| crystal | symmetry | method | remark | result |
|---|---|---|---|---|
| orthorhombic Cd2SnCuO4 | Pmm2 | DFT (PBE) | doubtful | electronic DOS in a window of about ±0.2 eV centered on the Fermi energy 0.229 states/eV per atom; spin polarisation of the electronic states near the Fermi level -58.95 % |
| tetragonal ordered Hf0.5Zr0.5NF | P-4m2 | GW (G0W0 from PBE) | - | calculated band-gap energy 4.75 eV |